We ran r²SCAN on monoclinic TlVS2O8 (C2/m, No. 12) and found that its mean distance from the Tl site to its 10 nearest neighbours is 3.058 Å.